First-principles data

1. HgZnO₂ (space group R3̄m), under biaxial strain of -1.6% in the (101̄0) plane: PBEsol (remark: doubtful: a label or description may not fit the structure that was computed) harmonic mean of the directional hole effective masses 1.114 m_0, ΔE vs. the undeformed cell 5.043 meV atom⁻¹, average in-plane stress (tensile positive) -3.043 GPa
2. ReNiSn (space group F4̄3m): PET-OMat-S (machine-learned potential) (remark: without LO-TO splitting) ω_max(Γ) 224 cm^-1